Computed values

Calculations on Nb₄CoGe (P4/mcc) with DFT (r2SCAN) yield an absorption of a small sphere in water (400 to 700 nm) of 10 μm²/μm³ and an absorption of a small sphere in water (700 to 1350 nm) of 3.6 μm²/μm³.

With r2SCAN+rVV10, we obtain for AgCr₂Te₄ (Fd3̄m) a states at the Fermi level per eV per atom of its element (Ag 4d) of 0.13, a states at the Fermi level per eV per atom of its element (Cr 3d) of 0.18, a states at the Fermi level per eV per atom of its element (Te 5s) of 0.004 and a states at the Fermi level per eV per atom of its element (Te 5p) of 0.49.